DFT results

PbSnC₃Si₃ (Pm) / DFT-PBEsol / calculated band gap Eg 0.00 eV
Ga₄Re₃MnSi₄ (I4mm), +1.5% axial strain in the [110] direction / DFT-HSE06 / calculated band gap Eg 0.79 eV